Calculated properties

Calculations on WO3 (tungsten oxide) (#57) with DFT (r2SCAN) yield a gap slope with pressure of -17.2 meV/GPa, a calculated gap slope with log volume of 2.67 eV, a calculated least direct gap slope with log volume of 2.63 eV and a hydrostatic bulk modulus of 155 GPa. When WO3 (P21/c) is measured, the bulk modulus is 27 GPa.
With r²SCAN+rVV10, we obtain for Ag2CdI4 (I-42m) an elastic constant (C11) of 21.8 GPa, an elastic constant (C12) of 15.0 GPa, an elastic constant (C13) of 16.9 GPa, an elastic constant (C33) of 22.3 GPa, an elastic constant (C44) of 8.3 GPa and an elastic constant (C66) of 7.0 GPa.
With r²SCAN+rVV10, we obtain for C4H18CaCl2O8 (C2/c) an elastic constant (C44) of 12.2 GPa, an elastic constant (C55) of 8.6 GPa, an elastic constant (C66) of 7.7 GPa, an elastic constant (C15) of -6.2 GPa, an elastic constant (C25) of -3.8 GPa and an elastic constant (C35) of -7.5 GPa.
Calculations on Cs(BF4)2 (#12) with DFT (r2SCAN) yield a formation energy of -2.83 eV per atom.